Calculated properties

At the rev-vdW-DF2 level, Ge$_{2}$V$_{2}$O$_{5}$ in P-3m1, #164 shows a density of states within about 0.2 eV of the Fermi level of 0.445 states/eV per atom, a spin polarisation near the Fermi level of 64.13 % and a largest spin moment on one atom of 1.105 μB.
At the MACE-MPA-0 (machine-learned potential) level, GeY$_{2}$S$_{4}$ in I-4m2, #119 (+1.5% uniaxial strain along [001]) shows a volume of 24.2 Å³/atom.
According to GGA-PBE, HfZrPd2Al2 in P-62m (remark: doubtful: it includes the strain energy of another functional's geometry) has a formation energy of -0.75 eV/atom.
According to WC+SOC, a sheet of SnSSe has an electron affinity of 5.42 eV.
At the rSCAN level, TiNbN$_{2}$ in C2/m, #12 (-1.5% uniaxial strain along [010]) shows a density of states within about 0.2 eV of the Fermi level of 0.421 states/eV per atom, an energy relative to the unstrained cell of 2.881 meV/atom and a uniaxial stress, positive in tension of -5.499 GPa.
According to GGA-PBEsol, ScBi$_{2}$FeO$_{6}$ in R3, #146 (-0.75% uniaxial strain along [0001]) (remark: not the ground state) has a net magnetic moment of 0.50 μB/atom.
At the GGA-PBEsol level, Al$_{3}$N$_{2}$P in P3m1, #156 shows a formation energy of -0.90 eV/atom.
According to GGA-PBE, WTi$_{3}$Si$_{4}$ in Pm, #6 (at 7.5 GPa) has a density of states within about 0.2 eV of the Fermi level of 0.548 states/eV per atom.